Computed values

## Zr2N2S (I4/mmm)
PET-OMAD-S (machine-learned potential) results
ΔE<sub>f</sub>: -1.63 eV per atom

## HgPtCl6 (C2/m), +3% uniaxial strain along [001], other dimensions held
HSE06+D3 results
calculated band gap: 2.56 eV

## Sc2Ga2AlAs5 (I-4m2)
DFT-r2SCAN results
V/N: 25.0 Å3/atom

## CsHSe (Pm)
r2SCAN+rVV10 results
compression modulus: 16 GPa

## TiW<sub>3</sub>C<sub>4</sub> (Cmmm, No. 65)
DFT-r2SCAN results
V/N: 10.3 Å3/atom

## CaClI (C2/m, No. 12), P = 0.5 GPa
PBEsol+D3 results
remark: without LO-TO splitting
highest optical phonon frequency at Γ: 250 cm⁻¹

## ZnCu<sub>2</sub>Zr (Fm-3m, No. 225)
WC results
compression modulus: 152 GPa

## InAgCs<sub>2</sub>Cl<sub>6</sub> double perovskite (Fm-3m, No. 225)
HSE06@PBE results
calculated minimum direct band gap: 2.241 eV

## WTiSi (Pnma, No. 62)
HISS results
calculated band gap: 0.00 eV

## SiGe<sub>3</sub> (R3m, No. 160), +3% equibiaxial strain in (0001)
DFT-PBEsol results
V/N: 23.1 Å3/atom

## Ga<sub>5</sub>P<sub>4</sub>Sb (I-4m2, No. 119)
DFT-r2SCAN results
remark: without LO-TO splitting
highest optical phonon frequency at Γ: 374 cm⁻¹

## ZnCu<sub>2</sub>Br<sub>4</sub> (P-42m, No. 111)
DFT (LDA) results
calculated minimum direct band gap: 0.934 eV

## Zn<sub>2</sub>NaRbP<sub>2</sub> (P4mm, No. 99)
optB88-vdW results
V/N: 22.8 Å3/atom

## Tl<sub>2</sub>CaSiSe<sub>4</sub> (I-42m, No. 121)
PET-OMat-S (machine-learned potential) results
V/N: 29.2 Å3/atom

## RhPt (R-3m, No. 166)
DFT-r2SCAN results
crystal density: 17.04 g/cm3
mean nearest-neighbour distance: 2.736 Å
a: 2.741 Å
cell length c: 13.39 Å
average distance from the Rh site to its 12 nearest neighbors: 2.738 Å

## ZnNaKTe<sub>2</sub> (I-4m2, No. 119)
vdW-DF3-opt1 results
ΔE<sub>f</sub>: -0.73 eV per atom